Computed values

formula	case	theory	remark	result
amorphous In-Ga mixed oxide with a molar In-to-Ga ratio of 3:1	O atom (neighbours Ga at 1.83 Å (which has 5 O), Ga at 1.99 Å (6 O), In at 2.14 Å (5 O), In at 2.36 Å (5 O); 2.85 Å from the defect) at an O vacancy (charge 0; the missing O was bonded to 4 In; nearest metals In at 1.7 Å, In at 2.3 Å, In at 2.6 Å, In at 2.7 Å and Ga at 2.9 Å)	r²SCAN with half a core hole	such values missed their lab check; a learned potential made the glass; it may ionize in a larger cell	E_onset(with defect) − E_onset(without defect) for the same atom's O K-edge absorption -0.65 eV; shift in the center of gravity of the O K-edge absorption relative to the same atom without the defect -0.26 eV
amorphous Ga-Zn mixed oxide with a molar Ga-to-Zn ratio of 1:5	O atom (neighbours Zn at 1.79 Å (which has 3 O), Zn at 1.91 Å (4 O), Zn at 1.91 Å (4 O); 3.02 Å from the defect) at an O vacancy (charge 0; the missing O was bonded to 1 Ga and 2 Zn; nearest metals Ga at 1.5 Å, Zn at 1.5 Å, Zn at 2.2 Å, Zn at 3.2 Å and Zn at 3.6 Å)	r²SCAN with half a core hole	such values missed their lab check; a learned potential made the glass	E_onset(with defect) − E_onset(without defect) for the same atom's O K-edge absorption -0.28 eV; shift in the center of gravity of the O K-edge absorption relative to the same atom without the defect 0.13 eV
amorphous Ga-Zn mixed oxide with a molar Ga-to-Zn ratio of 1:2	O atom (of a hydroxyl; neighbours Ga at 1.90 Å (which has 4 O), Ga at 2.24 Å (5 O), Zn at 2.28 Å (4 O); H at 0.979 Å; 0.98 Å from the defect) at interstitial H (charge +1; as a hydroxyl; nearest metals Ga at 2.4 Å, Zn at 2.5 Å, Zn at 2.5 Å, Zn at 2.7 Å and Zn at 2.7 Å)	r²SCAN with a full core hole	such values missed their lab check; a learned potential made the glass; includes a lasting rearrangement of the glass	E_onset(with defect) − E_onset(without defect) for the same atom's O K-edge absorption 1.66 eV; shift in the center of gravity of the O K-edge absorption relative to the same atom without the defect 0.91 eV
amorphous Ga-Zn mixed oxide with a molar Ga-to-Zn ratio of 5:1	O atom (neighbours Ga at 1.81 Å (which has 4 O), Ga at 1.83 Å (4 O), Zn at 2.08 Å (5 O); 2.68 Å from the defect) at an O vacancy (charge 0; the missing O was bonded to 3 Ga; nearest metals Ga at 1.6 Å, Ga at 1.7 Å, Ga at 2.3 Å, Ga at 3.2 Å and Ga at 3.3 Å)	LAK with a full core hole on r²SCAN geometries	such values missed their lab check; a learned potential made the glass; includes a lasting rearrangement of the glass	E_onset(with defect) − E_onset(without defect) for the same atom's O K-edge absorption -0.73 eV; shift in the center of gravity of the O K-edge absorption relative to the same atom without the defect 0.26 eV
amorphous In-Ga-Zn oxide (In:Ga:Zn = 1:3:2)	O atom (of those within 4 Å) whose 1s level changes most at an O vacancy (charge 0)	r²SCAN with a full core hole	such values missed their lab check; a learned potential made the glass; some sites include a lasting rearrangement of the glass	O K-edge XAS onset shift versus the same atom in the defect-free cell, averaged over 4 sites with 1 In, 2 Ga and 1 Zn neighbours -0.50 eV; O K-edge XAS onset shift versus the same atom in the defect-free cell, averaged over 3 sites with 1 In, 1 Ga and 1 Zn neighbours -0.13 eV; mean O K-edge XAS centroid shift over 32 sites, relative to the same atom in the defect-free structure 0.02 eV; change in centroid energy of an atom's O K-edge absorption on introducing the defect, lowest of 32 sites -0.41 eV; O K-edge XANES centroid shift vs. the same atom without the defect (max of 32 sites) 0.51 eV
amorphous InGaZnO4 (cooled at 3 K/ps)	O atom (neighbours Ga at 1.85 Å (which has 4 O), In at 2.06 Å (5 O), In at 2.26 Å (5 O); 3.21 Å from the defect) at an O vacancy (charge 0; the missing O was bonded to 3 In and 1 Zn; nearest metals Zn at 1.7 Å, In at 1.8 Å, In at 2.6 Å, In at 3.1 Å and In at 3.3 Å)	r²SCAN with a full core hole	such values missed their lab check; a learned potential made the glass	E_onset(with defect) − E_onset(without defect) for the same atom's O K-edge absorption -0.70 eV; shift in the center of gravity of the O K-edge absorption relative to the same atom without the defect -0.06 eV
amorphous In-Zn oxide (In:Zn = 1:2)	O atom (of a hydroxyl; neighbours In at 2.22 Å (which has 6 O), In at 2.26 Å (6 O), Zn at 2.29 Å (5 O); H at 0.973 Å; 0.97 Å from the defect) at interstitial H (charge +1; as a hydroxyl; nearest metals Zn at 2.3 Å, Zn at 2.5 Å, In at 2.7 Å, In at 2.7 Å and In at 2.7 Å)	LAK with a full core hole on r²SCAN geometries	such values missed their lab check; a learned potential made the glass	E_onset(with defect) − E_onset(without defect) for the same atom's O K-edge absorption 1.78 eV; shift in the center of gravity of the O K-edge absorption relative to the same atom without the defect 0.88 eV
amorphous In-Ga mixed oxide with a molar In-to-Ga ratio of 1:5	O atom (of a hydroxyl; neighbours Ga at 1.88 Å (which has 5 O), Ga at 1.88 Å (4 O); H at 0.971 Å; 0.97 Å from the defect) at interstitial H (charge +1; as a hydroxyl; nearest metals Ga at 2.4 Å, Ga at 2.5 Å, Ga at 2.7 Å, Ga at 2.7 Å and In at 3.5 Å)	LAK with a full core hole on r²SCAN geometries	such values missed their lab check; a learned potential made the glass; includes a lasting rearrangement of the glass	E_onset(with defect) − E_onset(without defect) for the same atom's O K-edge absorption 2.76 eV; shift in the center of gravity of the O K-edge absorption relative to the same atom without the defect 1.10 eV